cubic F3Sc, hydrogen atom occupying a fluorine lattice site (H_F), 1 out of 24 | PET-MAD-S 1.6 (machine-learned potential) | ΔE_sub: 5.53 eV
O6Ta2V in No. 136, aluminum atom occupying a vanadium lattice site (Al_V), 1 out of 4 | r²SCAN+D3(BJ)-ATM (remark: not the ground state; doubtful: it includes the strain energy of another functional's geometry) | ΔE_sub: -0.37 eV
Ir8Ni2V in No. 2, palladium atom occupying an iridium lattice site (Pd_Ir) (site 4 of 4), 1 out of 24 | DFT (PBEsol) | ΔE_sub: 0.40 eV
As3Ga5InSb3 in No. 1, zinc atom occupying a gallium lattice site (Zn_Ga) (site 4 of 5), 1 out of 20 | MACE-MPA-0+D3(BJ) (machine-learned potential) | ΔE_sub: 0.15 eV
Ta4Zr in No. 87, niobium atom occupying a tantalum lattice site (Nb_Ta), 1 out of 20 | r2SCAN meta-GGA | ΔE_sub: -0.07 eV
Bi2S2Se, bromine atom occupying a selenium lattice site (Br_Se) in a sheet, 1 out of 7 | HSE06 hybrid DFT (remark: doubtful: it includes the strain energy of another functional's geometry) | ΔE_sub: 0.36 eV
AgCl6PdTl2 in No. 225, lead atom occupying a thallium lattice site (Pb_Tl), 1 out of 8 | r²SCAN+rVV10 (remark: doubtful) | ΔE_sub: 0.00 eV
TlSe-type InGaTe2 in I4/mcm, Cd substituting for In, 1 in 8 | HSE06 hybrid DFT | ΔE_sub: 0.71 eV
GaRhY in No. 62, zinc atom occupying a gallium lattice site (Zn_Ga), 1 out of 8 | DFT (PBEsol) | ΔE_sub: 0.68 eV
Ag3F2S in No. 12, phosphorus atom occupying a sulfur lattice site (P_S), 1 out of 5 | r2SCAN meta-GGA (remark: doubtful: it includes the strain energy of another functional's geometry) | ΔE_sub: 0.80 eV
FeNaO2 in No. 7, fluorine atom occupying an oxygen lattice site (F_O) (site 2 of 2), 1 out of 16 | DFT-LDA (remark: doubtful: it includes the strain energy of another functional's geometry) | ΔE_sub: 0.15 eV
MgLa3Al2 in P4/mmm, Ni substituting for Al, 1 in 8 | HSE06 hybrid DFT (remark: doubtful: it includes the strain energy of another functional's geometry) | ΔE_sub: 0.59 eV
zinc-blende InSb in F-43m, Hg substituting for In, 1 in 16 | rVV10 (remark: doubtful: it includes the strain energy of another functional's geometry) | ΔE_sub: 0.69 eV
D022 Al3Nb, cadmium atom occupying an aluminum lattice site (Cd_Al) (site 2 of 2), 1 out of 27 | HSE06 hybrid DFT | ΔE_sub: 1.37 eV
I6LaNaTl2 in No. 146, zinc atom occupying a sodium lattice site (Zn_Na), 1 out of 4 | DFT (PBEsol) | ΔE_sub: 2.89 eV
inverse trirutile O6V2W, iridium atom occupying a vanadium lattice site (Ir_V), 1 out of 8 | vdW-DF2 (remark: doubtful: it includes the strain energy of another functional's geometry) | ΔE_sub: 4.93 eV